First-principles data

interstitial hydrogen in amorphous InGaZnO$_4$ quenched at 270 K/ps, 168-atom sample no. 5 by HSE06 (relaxed in HSE06) (remark: a learned potential made the glass; the activation energy is too high, to judge by measurements) -> long-range migration barrier from the deepest site (charge +1) 0.99 eV
SiO$_2$(0001) (α-quartz, 9.7 geminal SiOH/nm²), etch step (*O)2SiF(OH) + HF(g) + H2O(g) → (*O)2SiF2 + H2O(g) + H2O(g) (HF replacing OH, with H2O as the proton's relay), 1.44 nm² cell by r²SCAN+rVV10 (remark: not checked against measurements) -> co-adsorption energy of both molecules before reaction (negative if bound) -1.12 eV, reaction energy (from the separated reactants to the separated products) 0.09 eV, reaction energy (from the separated reactants to the adsorbed products, before desorption) -1.09 eV, desorption energy of both gaseous products 1.19 eV
amorphous phase of In-Ga-Zn-O with 2:1:2 cation stoichiometry, O atom (neighbours Ga at 1.87 Å (which has 4 O), In at 2.08 Å (5 O), In at 2.19 Å (6 O); 3.76 Å from the defect) at an O vacancy (charge 0; the missing O was bonded to 2 In, 1 Ga and 1 Zn; nearest metals Zn at 1.5 Å, Ga at 1.6 Å, In at 2.7 Å, In at 2.7 Å and Zn at 3.2 Å) by LAK ΔSCF on r²SCAN geometries (remark: not checked against measurements; a learned potential made the glass) -> core-level O 1s binding-energy shift (relative to its element's mean in the defect-free film) 0.03 eV
V_O in amorphous In-Mg-O (In:Mg = 5:1 at. ratio), mean over sites by r²SCAN + transition-state theory (remark: a learned potential made the glass; not checked against measurements) -> log10 of the lowest-barrier hop's rate per second (charge +2, the vacancy moves, at 100 °C) 5.2, log10 of the lowest-barrier hop's rate per second (charge +2, the vacancy moves, at 250 °C) 7.4, log10 of the lowest-barrier hop's rate per second (charge +2, the vacancy moves, at 400 °C) 8.7
Ti (P6$_3$/mmc, hexagonal), substitutional Pb solute on the Ti site at the (0001) deformation fault (I2) by RPBE on r²SCAN geometries (remark: not checked against measurements) -> segregation energy (on the site nearest the fault plane, negative if bound) -0.466 eV
rhombohedral perovskite LaAlO$_3$, defect pair of a nitrogen substitutional on oxygen and a calcium substitutional on lanthanum (NO–CaLa), in its lowest form at each charge by DFT-r2SCAN (remark: rough, as the host's stress is far from linear; depends on the cell's size; not checked against measurements) -> relaxation volume (charge +4, Fermi level at the valence band top) 12.8 Å³, relaxation volume (charge +4, Fermi level at the conduction band bottom) 9.0 Å³, slope of the formation energy with tensile biaxial strain in the (001) plane (charge +4, Fermi level at the valence band top) -206 meV/%, slope of the formation energy with tensile strain under uniaxial stress along [100] (charge +4, Fermi level at the valence band top, minimum over orientations) -151 meV/%, slope of the formation energy with tensile strain under uniaxial stress along [100] (charge +4, Fermi level at the valence band top, maximum over orientations) 129 meV/%
elementary step CH$_3$OH* → CH$_2$OH* + H* on C$_2$H$_5$-covered Ru(10$\bar{1}$5) with 5.9 preadsorbed C$_2$H$_5$ per nm², 1.35 nm² cell by RPBE//rev-vdW-DF2 (remark: not checked against measurements; the layer rearranges into a higher form than its reference, and a lower one may exist; the layer rearranges into a lower form than its reference; the layer has a lower arrangement that the search missed; the search may have missed a lower arrangement of the layer) -> reaction energy (each species adsorbed separately) 0.31 eV
Nb_Ir substitutional defect in amorphous Ir$_{45}$Ta$_{55}$, mean over sites by RPBE on r²SCAN geometries (remark: not checked against measurements; a learned potential made the glass; only 2 sites gave a value) -> substitution energy (against bulk Nb and bulk Ir) 0.97 eV
P on Si's site with added H near the interface of nitrided SiO2 on the polar faces of 4H-SiC, 3.3 Å into the 4H-SiC from interface 1, the Si face, (0001), of 4H-SiC against nitrided SiO2 by DFT-HSE06 (remark: one site in one model; the passivant doesn't stay bonded at the defect) -> net spin moment (charge state 0) 0.00 μB
monoclinic HfO$_2$ (P2$_1$/c, monoclinic), defect pair of interstitial copper and a scandium substitutional on hafnium ($\mathrm{Cu_{i}}$–$\mathrm{Sc_{Hf}}$), charge +1, spin 1/2, about C1 symmetry, nucleus: O with 1 Cu at 1.90 Å, 2 Hf at 2.10 to 2.17 Å and 1 Sc at 2.22 Å, 1.9 Å from the atom with the most spin by r²SCAN on HSE06 geometries (remark: in a test radical the isotropic part was over 25% off the all-electron value) -> isotropic ¹⁷O hyperfine coupling a -37.0 MHz, axial ¹⁷O hyperfine coupling b (A∥ = a + 2b) -18.7 MHz
β-Ga2O3 (C2/m), Ca on Ga's site next to a vacancy of O, on the Ga site with 4 O neighbours at a mean 1.84 Å and the O site with 3 Ga neighbours at a mean 1.91 Å, net spin 1 μB at charge +2 and 0 μB at charge +1, in a metastable form at charge +1 by HSE06 + one-dimensional multiphonon theory (remark: the host also self-traps holes; the repulsion is overstated; such values missed their lab check badly, and real capture can be far faster) -> direct multiphonon capture cross-section at 300 K (hole capture at charge +1) 4.2e-21 cm², direct multiphonon capture cross-section at 150 K (hole capture at charge +1) 4.2e-23 cm², direct multiphonon capture cross-section at 450 K (hole capture at charge +1) 4.1e-20 cm², direct multiphonon capture coefficient at 300 K (hole capture at charge +1) 2.5e-14 cm³/s, activation energy of the capture cross-section near 300 K (hole capture at charge +1) 0.16 eV
AlN (P6$_3$mc, hexagonal), ordered alloy formed by replacing 1 out of every 8 Al atoms with Be, wurtzite structure, neutral Al7BeN8 cell of symmetry P3m1, in tension along [0001], other stresses relaxed by DFT-r2SCAN (remark: the cell distorts with no load, and only one orientation of that was followed) -> transverse strain (along [2-1-10], at 15% tensile strain) -1.4 %, transverse strain (along [2-1-10], at 16.5% tensile strain) -1.4 %, transverse strain (along [2-1-10], at 17.5% tensile strain) -1.4 %, transverse strain (along [2-1-10], at 18.8% tensile strain) -1.3 %, transverse strain (along [2-1-10], at 20% tensile strain) -1.2 %